Computed values

Q: What does HSE06 give for polar orthorhombic (Pca2_1) Hf0.5Zr0.5O2, Al on 6.25% of cation sites, Si on 3.12% of cation sites, compensating O vacancies on 1.56% of O sites (at zero stress, single quasirandom Zr15Hf14Al2SiO63 supercell without domain walls, tensor axes: 1 long axis, 3 along P (P = 0 in fluorite)) (remark: not checked against measurements; the polar phase is strongly distorted; uncertain, as one strain is very soft)?
A: The piezoelectric constant d33 is -2.5 pm/V, the piezoelectric constant d31 is -6.8 pm/V, the piezoelectric constant d32 is -1.0 pm/V, the piezoelectric constant d15 is -17.5 pm/V and the piezoelectric constant d24 is 8.8 pm/V.

Task: estimate the PBEsol result for wurtzite AlN co-doped with Be (16.7% of cation sites) and Si (16.7% of cation sites) (no applied stress, one SQS realization with cell contents Al32Be8Si8N48, uniformly poled (one domain)) (remark: the same calculation in r2SCAN+rVV10 missed its lab check).
Answer: piezoelectric constant d33 5.0 pm/V, piezoelectric constant d31 -2.0 pm/V, piezoelectric constant d15 -2.1 pm/V and piezoelectric constant d33,f of a clamped film (along c) 3.87 pm/V

Task: estimate the HSE06 result for Sc-doped wurtzite AlN with Sc on 27.1% of cation sites (no applied stress, one SQS realization with cell contents Al35Sc13N48, uniformly poled (one domain)).
Answer: piezoelectric constant d33 15.8 pm/V, piezoelectric constant d31 -5.8 pm/V, piezoelectric constant d15 -2.4 pm/V and piezoelectric constant d33,f of a clamped film (along c) 9.41 pm/V

Q: What does r2SCAN+rVV10 give for wurtzite GaN co-doped with Li (8.33% of cation sites) and P (8.33% of cation sites) (no applied stress, one SQS realization with cell contents Ga40Li4P4N48, uniformly poled (one domain)) (remark: this method missed its lab check; functionals disagree widely)?
A: The piezoelectric constant d33 is 2.3 pm/V and the piezoelectric constant d33,f of a clamped film (along c) is 1.49 pm/V.

Task: estimate the r2SCAN+rVV10 result for wurtzite ZnO co-doped with Li (16.7% of cation sites) and B (16.7% of cation sites) (no applied stress, one SQS realization with cell contents Zn32Li8B8O48, uniformly poled (one domain)) (remark: this method missed its lab check).
Answer: piezoelectric constant d33 16.0 pm/V, piezoelectric constant d31 -6.9 pm/V, piezoelectric constant d15 -10.2 pm/V and piezoelectric constant d33,f of a clamped film (along c) 8.92 pm/V

Task: estimate the r2SCAN+rVV10 result for polar orthorhombic (Pca21) ZrO2 with Cr on 18.8% of the cation sites and compensating vacancies on 4.69% of the O sites (at zero stress, single quasirandom Zr26Cr6O61 supercell without domain walls, tensor axes: 1 long axis, 3 along P (P = 0 in fluorite)) (remark: not checked against measurements; the polar phase is strongly distorted).
Answer: piezoelectric constant d33 -6.6 pm/V, piezoelectric constant d31 2.4 pm/V, piezoelectric constant d32 -2.4 pm/V, piezoelectric constant d15 -0.6 pm/V, piezoelectric constant d24 7.7 pm/V and piezoelectric constant d33,f of a clamped film (along c) -6.52 pm/V

Q: What does r2SCAN+rVV10 give for wurtzite AlN co-doped with B (12.5% of cation sites) and Gd (12.5% of cation sites) (no applied stress, one SQS realization with cell contents Al36B6Gd6N48, uniformly poled (one domain)) (remark: this method missed its lab check)?
A: The piezoelectric constant d33 is 8.7 pm/V, the piezoelectric constant d31 is -3.9 pm/V, the piezoelectric constant d15 is -5.5 pm/V and the piezoelectric constant d33,f of a clamped film (along c) is 5.42 pm/V.

Task: estimate the PBEsol result for wurtzite Al0.67Sc0.33N with Zn on 4.17% of the cation sites and Ti on 4.17% of the cation sites (stress-free, one quasi-random Al28Sc16Ti2Zn2N48 cell, single domain) (remark: the same calculation in r2SCAN+rVV10 missed its lab check).
Answer: piezoelectric constant d33 39.3 pm/V, piezoelectric constant d31 -13.8 pm/V, piezoelectric constant d15 -2.5 pm/V and piezoelectric constant d33,f of a clamped film (along c) 17.35 pm/V

Task: estimate the r2SCAN result for wurtzite AlN with Y on 8.33% of the cation sites, with the dopants filling whole columns along c (stress-free, Al44Y4N48 cell, single domain) (remark: the same calculation in r2SCAN+rVV10 missed its lab check).
Answer: piezoelectric constant d33 5.6 pm/V, piezoelectric constant d31 -2.4 pm/V, piezoelectric constant d15 -3.3 pm/V and piezoelectric constant d33,f of a clamped film (along c) 4.18 pm/V

Task: estimate the r2SCAN+rVV10 result for Y- and Nb-codoped o-HfO2 (Pca2₁), Y at 12.5% and Nb at 12.5% of the cation sublattice (at zero stress, single quasirandom Hf24Y4Nb4O64 supercell without domain walls, tensor axes: 1 long axis, 3 along P (P = 0 in fluorite)) (remark: not checked against measurements).
Answer: piezoelectric constant d33 -2.6 pm/V, piezoelectric constant d31 -4.1 pm/V, piezoelectric constant d32 -2.1 pm/V, piezoelectric constant d15 -3.3 pm/V, piezoelectric constant d24 8.5 pm/V and piezoelectric constant d33,f of a clamped film (along c) -4.41 pm/V

Q: What does PBEsol give for wurtzite-structure ZnO with 2.08% cation-site occupancy by silicon and 2.08% charge-compensating metal-site vacancies (no applied stress, one SQS realization with cell contents Zn46SiO48, uniformly poled (one domain)) (remark: the same calculation in r2SCAN+rVV10 missed its lab check)?
A: The piezoelectric constant d33 is 12.0 pm/V, the piezoelectric constant d31 is -6.1 pm/V, the piezoelectric constant d15 is -13.7 pm/V and the piezoelectric constant d33,f of a clamped film (along c) is 5.97 pm/V.

Q: What does HSE06 give for orthorhombic Pca2_1 ZrO2:Ge with Ge on 6.25% of cation sites and the dopants put into adjacent cation planes in turn, the planes normal to the polar phase's c axis (fully relaxed (zero stress), Zr30Ge2O64 supercell, single ferroelectric domain, Voigt axes 1 ∥ long lattice vector and 3 ∥ P counted from fluorite) (remark: not checked against measurements; uncertain, as one strain is very soft)?
A: The piezoelectric constant d33 is -1.1 pm/V, the piezoelectric constant d31 is -5.9 pm/V, the piezoelectric constant d32 is -4.6 pm/V, the piezoelectric constant d15 is -19.2 pm/V and the piezoelectric constant d24 is 9.9 pm/V.

Task: estimate the HSE06 result for polar orthorhombic (Pca2_1) ZrO2, Ga on 3.12% of cation sites, Sc on 3.12% of cation sites, compensating O vacancies on 1.56% of O sites (at zero stress, single quasirandom Zr30GaScO63 supercell without domain walls, tensor axes: 1 long axis, 3 along P (P = 0 in fluorite)) (remark: not checked against measurements).
Answer: piezoelectric constant d33 -1.0 pm/V, piezoelectric constant d31 -4.2 pm/V, piezoelectric constant d32 -2.6 pm/V, piezoelectric constant d15 -4.0 pm/V, piezoelectric constant d24 8.9 pm/V and piezoelectric constant d33,f of a clamped film (along c) -2.89 pm/V

Q: What does r2SCAN+rVV10 give for polar o-Hf0.5Zr0.5O2 with 6.25% of the cations replaced by Ti (at zero stress, single quasirandom Hf15Zr15Ti2O64 supercell without domain walls, tensor axes: 1 long axis, 3 along P (P = 0 in fluorite)) (remark: not checked against measurements)?
A: The piezoelectric constant d33 is -2.6 pm/V, the piezoelectric constant d31 is -5.3 pm/V, the piezoelectric constant d32 is -2.7 pm/V, the piezoelectric constant d15 is -5.1 pm/V, the piezoelectric constant d24 is 7.5 pm/V and the piezoelectric constant d33,f of a clamped film (along c) is -4.72 pm/V.

Q: What does r2SCAN give for wurtzite AlN co-doped with Ca (33.3% of cation sites) and Ta (16.7% of cation sites) (no applied stress, one SQS realization with cell contents Al24Ca16Ta8N48, uniformly poled (one domain)) (remark: the same calculation in r2SCAN+rVV10 missed its lab check; uncertain, as one strain is very soft; functionals disagree widely)?
A: The piezoelectric constant d33 is 27.8 pm/V.

Q: What does PBEsol give for polar orthorhombic (Pca2_1) ZrO2, Gd on 6.25% of cation sites, Ce on 3.12% of cation sites, compensating O vacancies on 1.56% of O sites (at zero stress, single quasirandom Zr29Gd2CeO63 supercell without domain walls, tensor axes: 1 long axis, 3 along P (P = 0 in fluorite)) (remark: not checked against measurements)?
A: The piezoelectric constant d33 is -2.5 pm/V, the piezoelectric constant d31 is -0.6 pm/V, the piezoelectric constant d32 is -3.5 pm/V, the piezoelectric constant d15 is -1.6 pm/V, the piezoelectric constant d24 is 11.0 pm/V and the piezoelectric constant d33,f of a clamped film (along c) is -3.89 pm/V.